PBE0 predicts that Al5 As3 P2 [R3m] has a calculated band gap of 2.8 eV.
DFT (PBEsol) predicts that Ti2PtNiSi2 [P21/m] (+3.38% shear strain between [100] and [010]) has a calculated band gap of 0.0 eV.
DFT (PBEsol) gives Ca1 In2 Si2 [P4mm] (+2% (001) biaxial strain) a calculated band gap of 0.0 eV.
HSE06@PBE gives Al3 As4 In3 P2 [Cm] a calculated band gap of 1.6 eV.